Simulation summary

Compound	Functional	Remark	Result
interface between Au(111) and CaWO4(112)	r²SCAN+rVV10	-	spacing 1.98 Å
bcc Nb(110) grown on rhombohedral GeSb2Te4(0001)	r²SCAN+rVV10	this method failed a lab check: work of separation	work of separation 2.39 J/m²
LaPd5 on O-terminated diamond(001)	r²SCAN with HSE06 band edges	this method failed its lab check	electron barrier 3.57 eV; hole barrier 1.72 eV
tetragonal InBi(001)/cubic ZnSe(100)	r²SCAN+rVV10 with HSE06 band edges	this method failed a lab check: a barrier's change between two metals on one substrate	electron barrier 1.62 eV; hole barrier 0.72 eV